DFT results

Compound; Symmetry; Method; Result
CuYSrSe2S; Cmcm; r2SCAN; "field gradient Vzz (Sr) 1.75 ×10²¹ V/m²; field gradient's asymmetry (Sr) 0.79; quadrupole coupling size (Sr) 12.9 MHz; highest NQR line (Sr) 2.04 MHz; field gradient Vzz (Y) 0.56 ×10²¹ V/m²; field gradient's asymmetry (Y) 0.69"
V6CrFe5; Immm; r2SCAN; "resistivity times mean free path along worst axis 15.3 ×10⁻¹⁶ Ω m²; spin polarisation of current 45 %"
CoSc3Si2; Pnma; r2SCAN; "mean Bader basin volume (Sc) 11.8 Å³; mean Bader basin volume (Co) 17.6 Å³; mean Bader basin volume (Si) 26.7 Å³"
MnFr2F4; I4/mmm; r2SCAN+U; "energy above hull 0.0 meV/atom; density 6.59 g/cm³; formation energy with spin-orbit coupling -2.947 eV/atom"